Computed values

melilite-type La2Be2GeO7 | r2SCAN | theoretical minimum direct band gap: 4.90 eV
Cu3RuO6 (R-3) | r2SCAN | magnetization M: 0.1 μB/atom
ZrCd7Sn8Sb8As8 (P1) | r²SCAN+rVV10 | magnetization M: 0.0 μB/atom
Lu2WO6 (P2/c) | r2SCAN | density: 9.75 g/cc | formation energy with respect to competing phases: -48 meV/atom | crystal binding energy relative to isolated atoms: 7.02 eV/atom
NbRuB (Pmma), (311) surface | r2SCAN | surface energy per unit area: 2.8 J/m²
orthorhombic NdCrO3 | HSE06 (remark: 4f moments left out) | max. atomic moment: 2.40 Bohr magnetons | magnetization: 0.00 T | energy of the lowest non-ferromagnetic order relative to the ferromagnetic state: -47 meV per magnetic atom [lab value: ordered moment = 2.6 μB (orthorhombic perovskite, for Cr, neutron diffraction)]
Fe7Ni5 (Cmmm), Zn in an interstitial position | r2SCAN | insertion voltage for a single Zn atom: -1.65 V | lattice volume expansion due to a single zinc interstitial: 20.7 Å3 | net cell magnetic moment change ΔM for one added Zn atom: -0.28 Bohr magnetons
Zr7ReO16 (P1) | r2SCAN | elastic shear modulus: 87 GPa | elastic modulus: 219 GPa
AgAl2 (Fm-3m) | r2SCAN | minimum site-exchange energy of two unlike atoms: 0.76 eV
SrZnGe2 (P2_1/m) | r²SCAN+rVV10 | weighted surface energy of the Wulff shape: 0.77 J/m² | percentage of total facet area from the dominant form in the equilibrium morphology: 20 % | degree of flatness of the equilibrium particle shape: 1.174 | elongation of the crystal's equilibrium form: 1.04 | Wadell sphericity of the Wulff polyhedron: 0.93 | formation energy at a particle size of 5 nm: -0.338 eV/atom
Sr3(BO3)2 (Pnnm) | r2SCAN | density: 3.95 g/cc | formation energy with respect to competing phases: 59 meV/atom | crystal binding energy relative to isolated atoms: 6.20 eV/atom
W3Cr (Fm-3m), (110) surface | r2SCAN | surface energy per unit area: 3.4 J/m²
Ga3GeCN3 (Pm), (013) surface | r2SCAN | surface energy per unit area: 2.0 J/m²
Y2OsC2 (Pnma) | r²SCAN+rVV10 | elastic shear modulus: 82 GPa | elastic modulus: 206 GPa
Ba2La2Se5 (Cmce) | r2SCAN | bulk modulus B: 50 GPa
MnSn15O32 (Fmmm), (011) surface | r2SCAN | surface energy per unit area: 1.4 J/m²
MgB7 (Imma) | r2SCAN | clamped-ion permittivity ε_∞ computed with the r2SCAN functional: 8.61
ZrNb3C4 (R-3m) | r2SCAN | cell volume per atom: 12 Å³/atom
BiMg4Al3Cr4S16 (P2/m) | r2SCAN | cell volume per atom: 20 Å³/atom
Ti2ReIn (Fm-3m), (110) surface | r2SCAN | surface energy per unit area: 1.8 J/m²
CaBiO3 (P2_1/c) | a search for surface states (r²SCAN) (remark: may differ on a face or cut of like energy; the crystal distorts in a learned potential) | theoretical band gap narrowing due to unoccupied surface states: 0.00 eV | theoretical intrusion of filled surface bands into the bulk gap: 0.00 eV | theoretical total extent of surface states into the band gap: 0.00 eV
BaCd11 (I4_1/amd) | r2SCAN | cell volume per atom: 24 Å³/atom
Sc2O3 (R-3c), interstitial Be | r2SCAN (remark: with the framework broken) | binding energy of a single interstitial Be atom: -3.11 eV
V8NH2 (C2/m), (40-1) surface | r2SCAN | work function Φ: 3.8 eV